Calculated properties

crystal & space group & case & functional & mean atomic volume [Å3/atom] \\
\hline
PbCu3Te2Se2 & Fmm2 & - & HSE06 & 25.8 \\
ScRhIn5 & P4/mmm & -0.5% uniaxial strain along [100] & r²SCAN & 21.8 \\
Cd2Ga2Sn3 & P1 & - & r²SCAN & 24.2 \\
MgAu5 & P-62m & - & OFR2 & 17.0 \\